First-principles data

| Compound | Space group | System | Functional | Remark | Result |
|---|---|---|---|---|---|
| NaCoMnO$_4$ | Pmmn | element: Na, temperature: 600, vacancies: 4 | PET-OMat corrected by r2SCAN, by classical dynamics | - | log10 of the Na tracer diffusion coefficient (or its upper bound) at 600 K with 4% Na vacancies, from MD with a DFT-corrected potential -5.49 cm²/s; base-10 logarithm of the sodium ion conductivity (or its upper limit) at 600 K with 4% vacancies on the sodium sublattice from molecular dynamics using a DFT-corrected interatomic potential -0.48 S/cm; Arrhenius activation energy of sodium diffusivity with 4% of sodium sites unoccupied from MD simulations using a DFT-corrected machine-learning potential 0.31 eV |
| NaCoTiO$_4$ | P2$_1$/m | element: Na, temperature: 600, vacancies: 4 | PET-MAD corrected by r2SCAN, by classical dynamics | an upper limit | log10 of the Na tracer diffusion coefficient (or its upper bound) at 600 K with 4% Na vacancies, from MD with a DFT-corrected potential -5.77 cm²/s; base-10 logarithm of the sodium ion conductivity (or its upper limit) at 600 K with 4% vacancies on the sodium sublattice from molecular dynamics using a DFT-corrected interatomic potential -0.69 S/cm |